Calculated properties

r2SCAN+rVV10 gives h-BN (+1.5% (0001) biaxial strain) a ΔE vs. the undeformed cell of 13.00 meV per atom and a direction-averaged in-plane stress σ_ip (positive for tension) of 15.75 GPa.
MS2 gives CaMg2Sb2 in P-3m1 (biaxially strained by +1.5% in the (0001) plane, cell otherwise fixed) a ΔE vs. the undeformed cell of 4.241 meV per atom and a direction-averaged in-plane stress σ_ip (positive for tension) of 1.573 GPa.
PET-MAD-S 1.6 (machine-learned potential) gives AuHgSn8 in C222 (+1.6% uniaxial strain along [100]) a ΔE vs. the undeformed cell of 0.806 meV per atom and a uniaxial stress (+ tensile, − compressive) of 0.610 GPa.
PET-OMat-S (machine-learned potential) gives Pt2Ni2SiGe3 in Pm (-1.5% (001) biaxial strain) a ΔE vs. the undeformed cell of 4.354 meV per atom and a direction-averaged in-plane stress σ_ip (positive for tension) of -3.172 GPa.